(benzene)(1,3-cyclohexadiene)ruthenium adsorbed on a full inhibitor layer of (dimethylamino)trimethylsilane (bound by SiMe3(NMe2) + H* → SiC3H9* + C2H7N; 0.7 per nm²) on methylated amorphous SiO2 with 2.8 Si-CH3/nm² and 1.4 OH/nm² (model of SiOCH) (1.45 nm² cell, gas at 10 Pa) was studied in transition-state theory on optB88-vdW//r2SCAN+rVV10 (remark: not checked against measurements; one patch of a glass that a learned potential made; the slab may have a lower form; with estimated vibrations), where its log10 of the equilibrium fractional coverage by the intact molecule, ignoring reactions (250 °C) equals -6.9.
Bis(ethylcyclopentadienyl)ruthenium adsorbed on a full inhibitor layer of 1,2,4-triazole (bound by triazole + NH2* → C2H2N3* + NH3; 3.4 per nm²) on amorphous Si3N4 with 4.3 NH2 and 4.3 NH per nm² (1.16 nm² cell, gas at 10 Pa) was studied in transition-state theory on r2SCAN+rVV10 (remark: not checked against measurements; one patch of a glass that a learned potential made; the slab has a lower form; with estimated vibrations), where its log10 of the equilibrium fractional coverage by the intact molecule, ignoring reactions (250 °C) equals -6.7.
(cyclopentadienyl)trimethoxohafnium adsorbed on a full inhibitor layer of (dimethylamino)trimethylsilane (bound by SiMe3(NMe2) → SiC5H14N* + ½ H2; 2.0 per nm²), less one molecule per cell, on bare W(110) (1.48 nm² cell, gas at 10 Pa) was studied in transition-state theory on rev-vdW-DF2//r2SCAN+rVV10 (remark: not checked against measurements; with estimated vibrations), where its log10 of the equilibrium fractional coverage by the intact molecule, ignoring reactions (250 °C) equals 0.0.